First-principles data

Within transition-state theory on ωB97M-V//PBE0-D3(BJ), the gas-phase reaction IrCp(chd) + H2 → IrH(chd) + CpH (chd: 1,3-cyclohexadiene) (remark: not checked against measurements; the saddle lies below the separated products; oxidative addition wasn't searched) is found to have a log10 of the rate per molecule in s⁻¹ under 100 Pa of the co-reactant (200 °C) of -17.0, a log10 of the rate per molecule in s⁻¹ under 100 Pa of the co-reactant (300 °C) of -12.2 and a log10 of the rate per molecule in s⁻¹ under 100 Pa of the co-reactant (400 °C) of -8.9.

Within transition-state theory on ωB97M(2)//PBE0-D3(BJ), the gas-phase reaction WF5 + SiH4 → WHF4 + SiH3F (remark: not checked against measurements) is found to have a log10 of the rate per molecule in s⁻¹ under 100 Pa of the co-reactant (200 °C) of -1.8, a log10 of the rate per molecule in s⁻¹ under 100 Pa of the co-reactant (300 °C) of -1.1 and a log10 of the rate per molecule in s⁻¹ under 100 Pa of the co-reactant (400 °C) of -0.6.

Within transition-state theory on ωB97M(2)//PBE0-D3(BJ), the gas-phase reaction B(OEt)3 + H2O → B(OH)(OEt)2 + EtOH (remark: not checked against measurements; the barrier from the reactants' complex may be much higher) is found to have a log10 of the rate per molecule in s⁻¹ under 100 Pa of the co-reactant (200 °C) of -8.5, a log10 of the rate per molecule in s⁻¹ under 100 Pa of the co-reactant (300 °C) of -6.6 and a log10 of the rate per molecule in s⁻¹ under 100 Pa of the co-reactant (400 °C) of -5.3.

Within transition-state theory on ωB97M-V//PBE0-D3(BJ), the gas-phase reaction Si(OH)(OtBu)3 + H2O → Si(OH)2(OtBu)2 + tBuOH (remark: not checked against measurements; the barrier from the reactants' complex may be much higher) is found to have a log10 of the rate per molecule in s⁻¹ under 100 Pa of the co-reactant (200 °C) of -10.7, a log10 of the rate per molecule in s⁻¹ under 100 Pa of the co-reactant (300 °C) of -8.6 and a log10 of the rate per molecule in s⁻¹ under 100 Pa of the co-reactant (400 °C) of -7.1.

Within transition-state theory on PBE0-D3(BJ), the gas-phase reaction ZrEt4 + H2O → ZrEt3(OH) + C2H6 (remark: not checked against measurements; the reactants first form a complex; the barrier from the reactants' complex may be much higher) is found to have a log10 of the rate per molecule in s⁻¹ under 100 Pa of the co-reactant (200 °C) of 3.6, a log10 of the rate per molecule in s⁻¹ under 100 Pa of the co-reactant (300 °C) of 3.3 and a log10 of the rate per molecule in s⁻¹ under 100 Pa of the co-reactant (400 °C) of 3.0.

the gas-phase reaction TiCl4 + SiH4 → TiHCl3 + SiH3Cl was studied in transition-state theory on ωB97M-V//PBE0-D3(BJ) (remark: not checked against measurements), where its log10 of the rate per molecule in s⁻¹ under 100 Pa of the co-reactant (200 °C) equals -10.2, its log10 of the rate per molecule in s⁻¹ under 100 Pa of the co-reactant (300 °C) equals -7.7 and its log10 of the rate per molecule in s⁻¹ under 100 Pa of the co-reactant (400 °C) equals -6.0.

the gas-phase reaction InH3 + H2O → InH2(OH) + H2 was studied in transition-state theory on CCSD(T)//PBE0-D3(BJ) (remark: not checked against measurements; the barrier from the reactants' complex may be much higher), where its log10 of the rate per molecule in s⁻¹ under 100 Pa of the co-reactant (200 °C) equals -2.3, its log10 of the rate per molecule in s⁻¹ under 100 Pa of the co-reactant (300 °C) equals -1.3 and its log10 of the rate per molecule in s⁻¹ under 100 Pa of the co-reactant (400 °C) equals -0.5.

the gas-phase reaction Ru(EtCp)(dmpd) + NH3 → Ru(EtCp)(NH2) + Hdmpd (dmpd: 2,4-dimethylpentadienyl) was studied in transition-state theory on PBE0-D3(BJ) (remark: not checked against measurements; the saddle lies below the separated products; the barrier from the reactants' complex may be much higher), where its log10 of the rate per molecule in s⁻¹ under 100 Pa of the co-reactant (200 °C) equals -12.9, its log10 of the rate per molecule in s⁻¹ under 100 Pa of the co-reactant (300 °C) equals -8.8 and its log10 of the rate per molecule in s⁻¹ under 100 Pa of the co-reactant (400 °C) equals -5.9.

Within transition-state theory on ωB97M(2)//PBE0-D3(BJ), the gas-phase reaction Ru(EtCp)Et(CO)2 + NH3 → Ru(EtCp)(NH2)(CO)2 + C2H6 (remark: not checked against measurements; the barrier from the reactants' complex may be much higher) is found to have a log10 of the rate per molecule in s⁻¹ under 100 Pa of the co-reactant (200 °C) of -25.1, a log10 of the rate per molecule in s⁻¹ under 100 Pa of the co-reactant (300 °C) of -20.2 and a log10 of the rate per molecule in s⁻¹ under 100 Pa of the co-reactant (400 °C) of -16.8.

the gas-phase reaction Mo(EtCp)2H2 + NH3 → Mo(EtCp)H2(NH2) + EtCpH was studied in transition-state theory on PBE0-D3(BJ) (remark: not checked against measurements; the saddle lies below the separated products; the barrier from the reactants' complex may be much higher), where its log10 of the rate per molecule in s⁻¹ under 100 Pa of the co-reactant (200 °C) equals -18.9, its log10 of the rate per molecule in s⁻¹ under 100 Pa of the co-reactant (300 °C) equals -15.2 and its log10 of the rate per molecule in s⁻¹ under 100 Pa of the co-reactant (400 °C) equals -12.6.

Within transition-state theory on ωB97M-V//PBE0-D3(BJ), the gas-phase reaction Si(OH)(OtBu)3 + HF → SiF(OH)(OtBu)2 + tBuOH (remark: not checked against measurements; the barrier from the reactants' complex may be much higher) is found to have a log10 of the rate per molecule in s⁻¹ under 100 Pa of the co-reactant (200 °C) of -4.1, a log10 of the rate per molecule in s⁻¹ under 100 Pa of the co-reactant (300 °C) of -3.1 and a log10 of the rate per molecule in s⁻¹ under 100 Pa of the co-reactant (400 °C) of -2.4.

the gas-phase reaction Bi(OiPr)3 + NH3 → Bi(NH2)(OiPr)2 + iPrOH was studied in transition-state theory on ωB97M-V//PBE0-D3(BJ) (remark: not checked against measurements; the barrier from the reactants' complex may be much higher), where its log10 of the rate per molecule in s⁻¹ under 100 Pa of the co-reactant (200 °C) equals -2.7, its log10 of the rate per molecule in s⁻¹ under 100 Pa of the co-reactant (300 °C) equals -1.7 and its log10 of the rate per molecule in s⁻¹ under 100 Pa of the co-reactant (400 °C) equals -1.0.

the gas-phase reaction TiCp2Me2 + H2O → TiCp2Me(OH) + CH4 was studied in transition-state theory on ωB97M-V//PBE0-D3(BJ) (remark: not checked against measurements; the barrier from the reactants' complex may be much higher), where its log10 of the rate per molecule in s⁻¹ under 100 Pa of the co-reactant (200 °C) equals -8.5, its log10 of the rate per molecule in s⁻¹ under 100 Pa of the co-reactant (300 °C) equals -6.7 and its log10 of the rate per molecule in s⁻¹ under 100 Pa of the co-reactant (400 °C) equals -5.5.

the gas-phase reaction TaMe5 + H2S → TaMe4(SH) + CH4 was studied in transition-state theory on ωB97M-V//PBE0-D3(BJ) (remark: not checked against measurements; the barrier from the reactants' complex may be much higher), where its log10 of the rate per molecule in s⁻¹ under 100 Pa of the co-reactant (200 °C) equals -1.7, its log10 of the rate per molecule in s⁻¹ under 100 Pa of the co-reactant (300 °C) equals -1.0 and its log10 of the rate per molecule in s⁻¹ under 100 Pa of the co-reactant (400 °C) equals -0.6.

Within transition-state theory on ωB97M-V//PBE0-D3(BJ), the gas-phase reaction Zn(acac)2 + HF → ZnF(acac) + Hacac (acac: acetylacetonato) (remark: not checked against measurements; the saddle lies below the separated products; the barrier from the reactants' complex may be much higher) is found to have a log10 of the rate per molecule in s⁻¹ under 100 Pa of the co-reactant (200 °C) of 2.5, a log10 of the rate per molecule in s⁻¹ under 100 Pa of the co-reactant (300 °C) of 2.6 and a log10 of the rate per molecule in s⁻¹ under 100 Pa of the co-reactant (400 °C) of 2.7.

Within transition-state theory on r2SCAN-D4//PBE0-D3(BJ), the gas-phase reaction Bi(OtBu)3 + HF → BiF(OtBu)2 + tBuOH (remark: not checked against measurements; the saddle lies below the separated products; the reactants first form a complex; the barrier from the reactants' complex may be much higher) is found to have a log10 of the rate per molecule in s⁻¹ under 100 Pa of the co-reactant (300 °C) of 6.7 and a log10 of the rate per molecule in s⁻¹ under 100 Pa of the co-reactant (400 °C) of 6.0.